monoclinic zirconium dioxide, silicon–calcium complex (Si_Zr–Ca_Zr), charge -1, spin 1/2, about C1 symmetry, nucleus: Zr with 7 O at 2.07 to 2.26 Å, 2.26 Å from the atom with the most spin; r²SCAN on HSE06 geometries (remark: this charge is never the stable one; the isotropic part lacks core polarization; in a test radical the isotropic part was over 25% off the all-electron value); axial ⁹¹Zr hyperfine coupling b (A∥ = a + 2b): -0.39 MHz
HfZrO4 (Pc), Ta on Hf's site, polar orthorhombic phase, Hf and Zr in alternate (001) planes, charge -1, spin 1, about C1 symmetry, nucleus: Zr with 7 O at 2.05 to 2.33 Å, 3.36 Å from the atom with the most spin; PBEsol on HSE06 geometries (remark: hardly checked against measurements for such a metal; the isotropic part lacks core polarization); axial ⁹¹Zr hyperfine coupling b (A∥ = a + 2b): -0.80 MHz